DFT results

Task: estimate the r²SCAN result for Ge1 Mo1 Si3 W1 in Amm2 (ε_[001] = -2.25%, uniaxial).
Answer: energy relative to the unstrained structure 11.28 meV atom⁻¹ and σ (uniaxial, tension positive) -11.96 GPa

Task: estimate the PBEsol result for InGa5N6 in Cm (+4.5% biaxial strain in the (001) plane).
Answer: energy relative to the unstrained structure 42.26 meV atom⁻¹ and mean in-plane normal stress in the tension-positive convention 12.34 GPa

Q: What does MACE-MPA-0 (machine-learned potential) give for T′-La4Ni3O8 (biaxially strained by +2% in the (100) plane)?
A: The energy relative to the unstrained structure is 3.479 meV atom⁻¹ and the mean in-plane normal stress in the tension-positive convention is 2.029 GPa.

Q: What does CHGNet 0.3.0+D3(BJ) (machine-learned potential) give for hafnium tin oxide (HfSnO4) in Cmmm (biaxially strained by +2.4% in the (001) plane)?
A: The energy relative to the unstrained structure is 12.06 meV atom⁻¹ and the mean in-plane normal stress in the tension-positive convention is 6.279 GPa.

Q: What does EAM (force field) give for Ta2Co intermetallic in I4/mcm (biaxially strained by -2% in the (001) plane)?
A: The energy relative to the unstrained structure is 9.563 meV atom⁻¹ and the mean in-plane normal stress in the tension-positive convention is -4.785 GPa.

Task: estimate the GFN1-xTB (tight binding) result for ordered AlP0.4As0.6 in I-4m2 (ε_[100] = -1%, uniaxial).
Answer: energy relative to the unstrained structure 0.614 meV atom⁻¹ and σ (uniaxial, tension positive) -0.923 GPa

Task: estimate the PBE result for CaCl2-type PtO2 (biaxially strained by -1.2% in the (001) plane).
Answer: energy relative to the unstrained structure 3.924 meV atom⁻¹ and mean in-plane normal stress in the tension-positive convention -4.434 GPa

Task: estimate the r²SCAN result for antifluorite K2Se (biaxially strained by +3% in the (001) plane).
Answer: energy relative to the unstrained structure 6.672 meV atom⁻¹ and mean in-plane normal stress in the tension-positive convention 0.957 GPa

Task: estimate the PET-OMAD-S (machine-learned potential) result for ordered GaP0.5Sb0.5 in P-4m2 (biaxially strained by +2% in the (001) plane).
Answer: energy relative to the unstrained structure 5.774 meV atom⁻¹ and mean in-plane normal stress in the tension-positive convention 1.805 GPa

Q: What does MACE-MPA-0 (machine-learned potential) give for BaPdNiAs2 in I-4m2 (+1% biaxial strain in the (110) plane, other dimensions held)?
A: The energy relative to the unstrained structure is 1.573 meV atom⁻¹ and the mean in-plane normal stress in the tension-positive convention is 1.135 GPa.

Task: estimate the LDA result for ordered Mg0.4Zn0.6O in Imm2 (-2.25% biaxial strain in (001), no Poisson relaxation).
Answer: energy relative to the unstrained structure 11.82 meV atom⁻¹ and mean in-plane normal stress in the tension-positive convention -7.646 GPa

Task: estimate the MACE-MPA-0 (machine-learned potential) result for ruthenium cobalt nickel silicide (RuCo2NiSi4) in R-3m (ε_[11-20] = -3.6%, uniaxial).
Answer: energy relative to the unstrained structure 5.419 meV atom⁻¹ and σ (uniaxial, tension positive) -4.000 GPa

Q: What does PBE give for ScPb2TaO6 in Pmm2 (+2% uniaxial strain along [001])?
A: The energy relative to the unstrained structure is 0.471 meV atom⁻¹ and the σ (uniaxial, tension positive) is 0.659 GPa.

Task: estimate the revPBE result for ordered In0.5Al0.5N in P3m1 (biaxially strained by +0.5% in the (0001) plane).
Answer: energy relative to the unstrained structure 0.590 meV atom⁻¹ and mean in-plane normal stress in the tension-positive convention 1.377 GPa

Q: What does PET-OMat-S+D3(BJ) (machine-learned potential) give for rutile-type ZrO2 in P4_2/mnm (biaxially strained by -2.4% in the (100) plane)?
A: The energy relative to the unstrained structure is 13.29 meV atom⁻¹ and the mean in-plane normal stress in the tension-positive convention is -6.898 GPa.

Task: estimate the MACE-MPA-0 (machine-learned potential) result for PdAuAg6 intermetallic in P4/mmm (biaxially strained by -2.4% in the (001) plane).
Answer: energy relative to the unstrained structure 6.552 meV atom⁻¹ and mean in-plane normal stress in the tension-positive convention -2.669 GPa

Task: estimate the SevenNet-l3i5 (machine-learned potential) result for Ni2GaBi intermetallic in Pmn2_1 (ε_[001] = -1.5%, uniaxial).
Answer: energy relative to the unstrained structure 0.728 meV atom⁻¹ and σ (uniaxial, tension positive) -0.992 GPa

Task: estimate the PBEsol result for ordered PbS0.5Te0.5 in Pmm2 (biaxially strained by -3% in the (100) plane).
Answer: energy relative to the unstrained structure 13.24 meV atom⁻¹ and mean in-plane normal stress in the tension-positive convention -2.301 GPa

Q: What does PBE give for ordered NbAs0.5P0.5 in Imm2 (ε_[100] = +0.5%, uniaxial)?
A: The energy relative to the unstrained structure is 0.302 meV atom⁻¹ and the σ (uniaxial, tension positive) is 1.085 GPa.

Task: estimate the PET-OMat-S+D3(BJ) (machine-learned potential) result for KZnP in P63/mmc (-1% biaxial strain in the (0001) plane).
Answer: energy relative to the unstrained structure 2.302 meV atom⁻¹ and mean in-plane normal stress in the tension-positive convention -1.605 GPa

Task: estimate the PBEsol result for cadmium mercury zinc selenide (Cd3Hg3Zn2Se8) in Cmm2 (biaxially strained by +1.6% in the (001) plane).
Answer: energy relative to the unstrained structure 1.790 meV atom⁻¹ and mean in-plane normal stress in the tension-positive convention 0.683 GPa

Q: What does PBE give for Au2In3Sb in R3m (-0.75% biaxial strain in the (0001) plane) (remark: doubtful)?
A: The energy relative to the unstrained structure is 0.556 meV atom⁻¹.

Task: estimate the MACE-MPA-0 (machine-learned potential) result for ruthenium niobium oxide (RuNbO4) in Cmmm (ε_[100] = +3.6%, uniaxial).
Answer: energy relative to the unstrained structure 11.34 meV atom⁻¹ and σ (uniaxial, tension positive) 8.632 GPa

Task: estimate the r²SCAN result for Ga1 In2 P1 Sb2 in I-4m2 (ε_[001] = +2%, uniaxial).
Answer: energy relative to the unstrained structure 2.022 meV atom⁻¹ and σ (uniaxial, tension positive) 1.106 GPa

Q: What does PBE+D3(BJ) give for Hf1 S2 Se2 Zr1 in P-3m1 (ε_[1-100] = +1%, uniaxial)?
A: The energy relative to the unstrained structure is 0.823 meV atom⁻¹ and the σ (uniaxial, tension positive) is 1.201 GPa.

Task: estimate the MACE-MPA-0 (machine-learned potential) result for rock-salt AgCl (ε_[001] = -0.8%, uniaxial).
Answer: energy relative to the unstrained structure 0.045 meV atom⁻¹ and σ (uniaxial, tension positive) -0.083 GPa

Task: estimate the PBEsol result for ZnSiN2 in R3m (-2.4% biaxial strain in the (0001) plane).
Answer: energy relative to the unstrained structure 16.21 meV atom⁻¹ and mean in-plane normal stress in the tension-positive convention -10.51 GPa

Q: What does PET-MAD-S 1.6 (machine-learned potential) give for tin telluride (SnTe2) in Fd-3m (biaxially strained by -3% in the (001) plane)?
A: The energy relative to the unstrained structure is 8.445 meV atom⁻¹ and the mean in-plane normal stress in the tension-positive convention is -1.382 GPa.

Q: What does CHGNet 0.3.0 (machine-learned potential) give for zinc indium scandium oxide (Zn4InScO7) in P6_3/mmc (+3% biaxial strain in (0001), no Poisson relaxation)?
A: The energy relative to the unstrained structure is 22.63 meV atom⁻¹ and the mean in-plane normal stress in the tension-positive convention is 8.624 GPa.

Q: What does PET-MAD-S 1.6 (machine-learned potential) give for magnesium sulfide (MgS) in P6_3mc (biaxially strained by -3% in the (0001) plane)?
A: The energy relative to the unstrained structure is 14.08 meV atom⁻¹ and the mean in-plane normal stress in the tension-positive convention is -3.414 GPa.

Q: What does PBEsol give for ordered ZnS0.875Te0.125 in P3m1 (ε_[11-20] = -1.2%, uniaxial)?
A: The energy relative to the unstrained structure is 0.908 meV atom⁻¹ and the σ (uniaxial, tension positive) is -1.091 GPa.

Q: What does PBEsol give for an ultrathin sheet of C (biaxially strained in plane by +0.8%)?
A: The energy relative to the unstrained structure is 4.334 meV atom⁻¹ and the mean in-plane stress (σxx + σyy)/2 (negative in compression) is 3.252 N/m.